Compound, Symmetry, System, Theory, Total energy per atom referenced to zero strain [meV/atom], Average in-plane stress (σxx + σyy)/2 (tensile > 0) [GPa]
Sn2Ge3Te5, "C2/m, monoclinic", +1% isotropic strain within the (001) plane, DFT-PBEsol, 1.713, 1.041
Sn2OF2, "C2/m, monoclinic", +0.5% isotropic strain within the (001) plane, DFT (LDA), 0.049, 0.253
cubic BaTiO3, Pm-3m, +0.8% biaxial strain in the (001) plane, MACE-MPA-0 (machine-learned potential), 1.557, 2.343
Al (aluminium), -, "(110) plane strained biaxially by -3.6%, remaining dimensions unchanged", MEAM (force field), 26.72, -7.872